| crystal | space group | system | functional | remark | theoretical band gap [eV] |
|---|---|---|---|---|---|
| Cu2CdSiSe3Te | Cm, #8 | - | HSEsol | - | 1.3 |
| TiNiSb | F-43m | (110) surface, 12.5 Å film | HSE06 | - | 0.0 |
| V3Cr (0 1 0) | Immm, #71 | 4.1 Å film | TM | - | 0.0 |
| PtAg5 (10-10) | P-62m, #189 | 8.5 Å film | BEEF-vdW | - | 0.0 |
| ordered Cd0.125Hg0.125Zn0.75Te | Cm, #8 | - | HSEsol | - | 1.4 |
| Zr2AuAg (1 1 0) | P4mm, #99 | 7.4 Å film | BEEF-vdW | - | 0.0 |
| Pd3Cu2 | P4/mmm, #123 | - | HSEsol | - | 0.0 |
| ordered Mg0.25Hg0.5Zn0.25Te | Cm, #8 | - | HSE06 | - | 0.8 |
| MnRu2RhGa2 | C2/m | - | r²SCAN | not the ground state | 0.0 |
| LiSr4Bi3O12 | Im-3m, #229 | - | mBJ | - | 2.1 |
| NaGeBiTe3 | P3m1, #156 | - | HSE06 | - | 1.4 |
| MgLi2SiSTe3 | Cm, #8 | - | LDA | - | 1.3 |